- CoSi2 (Fm-3m, no. 225), freestanding 1.24 nm thick membrane with (100) surface orientation, made, 9 atomic layers, both faces Si-terminated, with 7.1 O atoms/nm² adsorbed in an ordered layer on the top face, 300 K, current along [001]: PBEsol on rescaled r2SCAN geometries (remark: not checked against measurements) width-normalized ballistic conductance at ΔEF = -0.2 eV 10.1 G₀/nm, width-normalized ballistic conductance at ΔEF = -0.1 eV 9.66 G₀/nm, width-normalized ballistic conductance at ΔEF = +0.1 eV 9.18 G₀/nm, width-normalized ballistic conductance at ΔEF = +0.2 eV 8.35 G₀/nm
- (0001) face of bare ruthenium, ordered monolayer of the phosphonic acid C10H6F17O3P (R-PO(OH)2 → RPO3H* + ½ H2, R = 1H,1H,2H,2H-perfluorodecyl), 2.65 molecules per nm², 1 per cell: BEEF-vdW on rev-vdW-DF2 geometries (remark: not checked against measurements) reaction energy per molecule relative to the uncoated surface and gas-phase molecules (negative = favorable) -2.16 eV, φ (uncoated substrate) 5.24 eV
- H-terminated Si(100)-(2×1) (one H per dimer atom), C atom (in C6H18N3V; bonded to 3 H and N; one of 6 alike) of the adsorbed product of the step Si-H* + V(NMe2)4 → Si-V(NMe2)3* + HNMe2, coverage 0.85 per nm²: r2SCAN ΔSCF on r2SCAN+rVV10 geometries (remark: its lab check passed, but had no case like this; the product may have lower forms) C 1s BE (vs. E_vac of the adsorbate-free surface, one-point calibration to experiment) 290.61 eV
- O interstitial near the amorphous Al2O3/amorphous In3GaZn2O8 interface, 2.2 Å into the amorphous Al2O3 from interface 1, bonded to 1 Al + 1 In + 1 O at charge +2, bonded to 2 Al + 1 In at charge -2: HSE06 hybrid DFT (remark: one site in one model) total spin magnetisation in charge state +1 1 Bohr magnetons, shortest interatomic distance from the O atom to a bonded neighbor, O, charge state +1 1.302 Å, IAO charge of the O atom, charge state +1 -0.22 e, Hirshfeld spin moment of the O atom carrying the most spin, charge state +1 0.53 Bohr magnetons
- wurtzite AlN, Ru_Al, charge -2, spin 3/2, about C3v symmetry, nucleus: Al with 4 N at 1.81 to 1.92 Å, 3.1 Å from the atom with the most spin, mean of 6 alike: r2SCAN on HSE06 geometries ²⁷Al CQ -6.97 MHz, net spin within the atom's Voronoi cell 0.022 electrons
- near-interfacial V_O defect with one H atom added, a-HfO2 on a-SiO2, 0.8 Å into the amorphous SiO2 from interface 1: HISS (remark: one site in one model; the passivant doesn't stay bonded at the defect; the same calculation in HSE06 missed its lab check) Et − Ev (+3/+1), a-HfO2 2.47 eV
- amorphous In-Ga-Zn oxide (In:Ga:Zn = 1:3:6), O atom (bonded to 4 Zn; 3.25 Å from the defect) at interstitial H (charge -1; as a hydroxyl; nearest metals Zn at 2.6 Å, Zn at 2.7 Å, Zn at 2.9 Å, Ga at 3.0 Å and In at 3.2 Å): HSE06 on r2SCAN geometries (remark: such values missed their lab check; a learned potential made the glass; it may ionize in a larger cell; metals trap two of the electrons, and in HSE06 such forms are almost never as stable as charge +1) ¹⁷O C_Q 2.37 MHz
- amorphous Ga-Zn-O with Ga:Zn = 1:1, O atom (bonded to 2 Ga and 1 Zn; 3.67 Å from the defect) at an O vacancy with one H 2.8 Å away (charge -1; as H on metal; the missing O was bonded to 2 Ga and 1 Zn; the metals nearest to the vacant site are Ga at 1.5 Å, Zn at 1.9 Å, Ga at 2.1 Å, Zn at 3.3 Å and Ga at 3.4 Å): r2SCAN meta-GGA (remark: not checked against measurements; a learned potential made the glass; metals trap two of the electrons; without the cell's charged background, about 0.2 eV higher per unit of positive charge; with the core hole its sign may differ) initial-state O 1s binding energy relative to the average for oxygen in the defect-free film 0.05 eV, initial-state ΔBE(O 1s) vs. the same atom without the defect -0.02 eV
- SiO2(101) (α-cristobalite, 4.9 single silanols/nm²), band of the C-O stretch of O bonded to C and Hf (mixed with the rock of CH3 bonded to C; the lower in wavenumber of 2 such; 2 modes per cell) at the reacting site after the step O-H* + Hf(OiPr)4 → O-Hf(OiPr)3* + iPrOH, 1.6 nm² cell: r2SCAN+rVV10 (remark: not checked against measurements; the product may have lower forms) absolute IR intensity A per cell (E-field perpendicular to the surface) 170 km/mol
- GaSb (F-43m, no. 216), in compression along [111], other stresses relaxed: DFT (PBEsol) σ_true (compression positive) at compressive strain ε = 0.8% 0.76 GPa, σ_true (compression positive) at compressive strain ε = 2% 1.92 GPa, σ_true (compression positive) at compressive strain ε = 4% 3.82 GPa, σ_true (compression positive) at compressive strain ε = 6% 5.54 GPa, σ_true (compression positive) at compressive strain ε = 8% 7.20 GPa, σ_true (compression positive) at compressive strain ε = 10% 8.79 GPa
- Al substituting for Ni at the coincidence interface of Si-terminated NiSi2(111) with O-terminated α-quartz SiO2(0001), one solute atom per 0.88 nm², matched at 7:4 surface cells, rotated by 19.1°, SiO2 strained by 2.4% and 2.4%: DFT (PBEsol) (remark: not checked against measurements; an idealized interface, with no sites tried inside the SiO2; the partner has distorted) energy change on moving the solute from a substitutional site in bulk NiSi2 to the most stable segregation site -1.50 eV
- adsorbed NbI5 on the silicon-terminated (10-12) surface of NbSi2 already bearing 3.3 N(CH3)2 per square nanometer, 1.53 nm² cell: optB88-vdW//rev-vdW-DF2 (remark: the same calculation in rev-vdW-DF2 missed its lab check on clean surfaces; an adsorbed state may be short-lived; it may split as it lands; the search may have missed a lower arrangement of the layer) change in adsorbate binding energy from the clean surface (positive = weakened, negative = strengthened) 0.74 eV
- NiSi2 (Fm-3m, no. 225), Bi_Si: r2SCAN meta-GGA Bader charge on Bi 0.33 e, local magnetic moment on Bi 0 Bohr magnetons, relaxation volume 19.2 Å3, minimum Bi-Ni distance 2.53 Å, minimum Bi-Si distance 2.83 Å
- amorphous In-Ga-Zn-O (In:Ga:Zn = 2:3:1), O atom (bonded to 1 In, 1 Ga and 1 Zn; 2.92 Å from the defect) at an O vacancy holding one H (charge -1; as H on metal; the missing O was bonded to 2 In, 1 Ga and 1 Zn; nearest metals In at 2.1 Å, Zn at 2.1 Å, Ga at 2.3 Å, In at 2.9 Å and Ga at 3.4 Å): r2SCAN meta-GGA (remark: such values missed their lab check; a learned potential made the glass; it may ionize in a larger cell; metals trap two of the electrons, and in HSE06 such forms are almost never as stable as charge +1) ¹⁷O C_Q 4.78 MHz, electric field gradient asymmetry parameter 0.31
- amorphous InGaZnO4 with 6.9 OH per nm², band of the Si-O stretch of O bonded to Ga and Si (mixed with the Ga-O stretch of O bonded to Ga and Si; 2 modes per cell) at the reacting site after the step O-H* + O-SiMe2(NMe2)* → (O)2SiMe2* + HNMe2 (earlier: SiMe2(NMe2)2 binds at O-H and loses NMe2 as HNMe2), 1.2 nm² cell: DFT (PBEsol) (remark: not checked against measurements; one small patch, and a learned potential made the glass; the product may have lower forms; rough, from few k-points) IR intensity per cell summed over both in-plane directions 1100 km/mol
- aqueous reduction [VOF5]²⁻ + H⁺ + e⁻ → [VF5(OH)]²⁻: LC-ωPBE-D3(BJ)/SMD//B3LYP-D4 with no outer waters (remark: the same calculation in ωB97M-V/SMD missed its lab check; the method's mean absolute error on like measurements is 0.44 V) standard reduction potential vs. SHE 1.05 V
- TaF adsorbed on Si-terminated TaSi2(10-12) with 15.7 × 10¹⁴ atoms/cm² of predeposited Si, 1.53 nm² cell: optB88-vdW//rev-vdW-DF2 (remark: the same calculation in rev-vdW-DF2 missed its lab check on clean surfaces; the layer has a lower arrangement that the search missed; the layer is metastable) E_form (ref. Ta(s), HF(g), H2(g)) -2.23 eV
- Zr at the coincidence interface of Al(111) with Ti-terminated TiN(111), one solute atom per 0.90 nm², matched at 13:12 surface cells, rotated by 16.1°, TiN strained by -1.7% and -1.7%: r2SCAN meta-GGA (remark: not checked against measurements; an idealized interface, with no sites tried inside the TiN; may depend on the cell's size) energy change on moving the solute from a substitutional site in bulk Al to the most stable segregation site -0.40 eV
- Cl-terminated Si0.5Ge0.5(100)-(2×1) (one Cl per dimer atom), one impact of a neutral 50 eV Kr atom, incident along the normal, on a line that passes 0.53 Å from Cl 2.0 Å above the top and 1.22 Å from Ge at the top, slab at 0 K, depths below the host's highest atom, negative above it: r2SCAN molecular dynamics (remark: the slab is thin for this impact; one trajectory, not a mean) projectile depth at 0.8 fs -5.80 Å, projectile depth at 6.7 fs -5.17 Å, projectile depth at 12.6 fs -4.54 Å, projectile depth at 18.6 fs -3.91 Å, projectile depth at 25.3 fs -3.29 Å, projectile depth at 26.4 fs -3.20 Å
- SiC (F-43m), in shear on (001) along [100], other stresses relaxed: r2SCAN meta-GGA stiffness of the softest long-wavelength acoustic mode at a shear strain of 35% 7.9 GPa
- ordered Hf0.5Zr0.5O2 (Pc, no. 7), Ag_Hf, polar orthorhombic phase, Hf and Zr in alternate (001) planes, charge +1, spin 1, about C1 symmetry, nucleus: O with 2 Zr at 2.10 to 2.11 Å, 1 O at 2.19 Å and 1 Hf at 2.67 Å, 4.67 Å from the atom with the most spin: HSE06 hybrid DFT (remark: a lower, rearranged state exists) PAW-sphere p spin population of the atom 0.494 electrons
- amorphous Ta2O5 bearing 4.7 OH groups per square nanometer, surface Ta atom (bonded to 5 O, and to N of the adsorbate; 3.7 Å below the adsorbate-free surface's top heavy atom) beside intact adsorbed SiMe3(NMe2), coverage 0.79 per nm²: HSE06 ΔSCF on r2SCAN+rVV10 geometries (remark: its lab check passed, but had no case like this; one small patch, and a learned potential made the glass; the surface is metastable, as it has a lower form; its calibration, in a metal, may not carry over; at best metastable, as a reacted form is lower; less sure for a transition metal in a compound) Ta 4f7/2 BE (vs. E_vac of the adsorbate-free surface, one-point calibration to experiment) 30.88 eV
- amorphous In-Ga-Zn-O (In:Ga:Zn = 1:4:1), O atom (bonded to 3 Ga; 3.34 Å from the defect) at interstitial H (charge -1; as H on metal; nearest metals Ga at 1.6 Å, Zn at 2.7 Å, Ga at 3.1 Å, Ga at 3.2 Å and Zn at 3.3 Å): r2SCAN meta-GGA (remark: not checked against measurements; a learned potential made the glass; usually not the lowest form at this charge; without the cell's charged background, about 0.2 eV higher per unit of positive charge; with the core hole its sign may differ) initial-state O 1s binding energy relative to the average for oxygen in the defect-free film 0.16 eV, initial-state ΔBE(O 1s) vs. the same atom without the defect -0.04 eV
- MoC (P-6m2, no. 187), vacancy-mediated migration of cadmium, on C's site, paired with a vacancy of C: optB86b-vdW on r2SCAN geometries (remark: the same calculation in r2SCAN missed its lab check; an upper bound) activation energy of diffusion at a fixed vacancy concentration 1.88 eV